First-principles data

PBE0-D3(BJ) on r²SCAN+rVV10 geometries gives one CH4 molecule in vitreous GeS2 (at one cell's bottleneck, in a ring of 12 Ge and 12 S atoms, centred 2.61 Å from the nearest atom of the undisturbed glass, closest contact H to S 2.55 Å) (remark: not checked against measurements; a learned potential made the glass) an activation energy for permeation, from the gas phase to the top of the easiest path through the glass of 0.21 eV and a diffusion activation energy E_D (maximum along the most favourable pathway through the glass, measured from the most stable site) of 0.58 eV.